Nb2C (space group P-3m1), (10-10) surface, ending in Nb over C; DFT-r2SCAN; surface formation energy 3.3 J/m²
hexagonal YbAuIn (space group No. 189), (10-10) facet, outermost layer a half-occupied layer of YbAuIn, subsurface In; DFT-r2SCAN; electron work function 3.7 eV
orthorhombic La2Cu2O5 (space group No. 55), Vac_Cu^×, Cu-rich conditions; DFT-r2SCAN; defect formation energy 1.7 eV
tetragonal Pd3Pt2Ag (space group No. 123), (001) facet, outermost layer Pd, subsurface Pt, Pd and Pt; DFT-r2SCAN; electron work function 5.0 eV
cristobalite-like GeSe2 (space group No. 122), vanadium dopant on a Ge site; DFT-HSE06; (1+/0) charge transition level above the VBM 0.11 eV; (1+/0) charge transition level below the CBM 2.35 eV; (0/1-) charge transition level above the VBM 1.07 eV; (0/1-) charge transition level below the CBM 1.39 eV
monoclinic AgPO3 (space group No. 14), Ca_Ag; r2SCAN with HSE06 band edges; (1+/1-) charge transition level above the VBM 2.84 eV; (1+/1-) charge transition level below the CBM 0.98 eV
Ti2AlN MAX phase, (10-10) facet, outermost layer a half-occupied layer of N, subsurface Ti2Al; DFT-r2SCAN; electron work function 4.3 eV
CaAlSiH (space group P3m1), (10-10) surface, ending in Ca over Si, from the bulk band edges; DFT-HSE06; electron affinity 1.8 eV
6H-BaTiO3, (10-12) facet, outermost layer 2 O, subsurface a half-occupied layer of Ba4O4, Ti and O; DFT-r2SCAN; out-of-plane displacement of outer oxygen atoms (positive away from the slab centre) -0.07 Å
lithiowodginite (LiTa3O8), N_O, Wyckoff position 8f (0.12, 0.2, 0.6); r2SCAN with HSE06 band edges; zero-phonon line energy E_ZPL for capture of an electron by the defect with charge 0 3.07 eV; lattice relaxation energy for electron capture by the 0 charge state 1.26 eV; average vibrational quantum for electron capture by a centre of charge 0 61 meV; S (Huang–Rhys, lower bound) for e⁻ capture at q = 0 20.6; classical ΔE_b for nonradiative electron capture at charge 0 0.65 eV; emission maximum assuming radiative electron capture by a center of charge 0 1.81 eV
beta-Mn-type Mo3Co2N, (110) facet, outermost layer Mo, subsurface Mo2N2; DFT-r2SCAN; electron work function 3.7 eV
anti-Ruddlesden-Popper Ca4Sb2O (space group No. 139), Fe_Ca, on the 4c site with fractional coordinates (0, 0.5, 0); DFT-HSE06; (0/1-) charge transition level above the VBM 1.53 eV; (0/1-) charge transition level below the CBM 0.02 eV
tetragonal Ag2BeSnSe4 (space group No. 82), Sn_Ag, 2a site at (0, 0, 0); r2SCAN+rVV10 with HSE06 band edges (remark: further charges may be stable); unpaired electron count at charge +2 1; unpaired electron count at charge +1 0.00; unpaired electron count at charge -1 0.00
monoclinic InGaZnO4 (space group No. 10), nearest-neighbor F_O–Li_Zn pair, chemically ordered alloy; DFT-HSE06; (2+/1+) charge transition level above the VBM 0.05 eV; (2+/1+) charge transition level below the CBM 2.93 eV; (1+/0) charge transition level above the VBM 0.17 eV; (1+/0) charge transition level below the CBM 2.81 eV
ZnV2O6 (space group Pbcn), Nd on Zn's site, in the growth that favours it most; r2SCAN with HSE06 band edges; energy of formation for net charge +1 with the electron chemical potential at the VBM -0.89 eV; energy of formation for net charge 0 with the electron chemical potential at the VBM 1.98 eV
rhombohedral Cr2S3, (11-26) facet, outermost layer 3 S, subsurface Cr, from the bulk band edges; DFT-HSE06; electron affinity 4.8 eV
m-HfO2, nearest-neighbor Mg_Hf–S_O pair; PBE0; complex binding energy ((Mg_Hf-S_O)^•• formed from Mg_Hf′′ + S_O^••••, energy released on pairing) 4.24 eV; complex binding energy ((Mg_Hf-S_O)^× formed from Mg_Hf′′ + S_O^••, energy released on pairing) 2.09 eV; complex binding energy ((Mg_Hf-S_O)′′ formed from Mg_Hf′′ + S_O^×, energy released on pairing) 0.95 eV
Rb2Ag(SCN)3 (space group P21/c), (001) surface, ending in S over Ag, from the bulk band edges; DFT-HSE06; ionization potential 6.0 eV
pseudocubic Si3P4 (space group No. 215), Ge_P; r2SCAN with HSE06 band edges; unpaired electron count at charge +1 0.00; unpaired electron count at charge 0 1
tetragonal Rh2WO6 (space group No. 136); DFT-r2SCAN; Fermi-level DOS including spin-orbit effects 0.03 per eV per atom; cohesive energy with SOC 5.43 eV atom⁻¹
hexagonal Y2O2S, O_S, under the most favorable growth conditions for the defect; r2SCAN with HSE06 band edges; formation energy (E_F = E_g/2) 1.13 eV
CdZnSeS (space group R3m), (10-14) surface, ending in Cd over S and, on the other side, ending in Zn over Se; DFT-r2SCAN; surface energy γ̄ (mean of top and bottom surfaces) 0.40 J/m²; mean tensile surface stress τ (in-plane average) 0.4 N/m
hexagonal La2O3 (space group P-3m1), N on O's site; DFT-r2SCAN (remark: the host may rearrange around N_O(+2)); (2+/0) charge transition level above the VBM 1.10 eV
antiperovskite Mn3SnN (space group No. 221), (100) facet, outermost layer MnSn, subsurface Mn2N and, on the other side, outermost layer Mn2N, subsurface MnSn; DFT-r2SCAN; surface energy γ̄ (mean of top and bottom surfaces) 1.00 J/m²; mean tensile surface stress τ (in-plane average) 2.0 N/m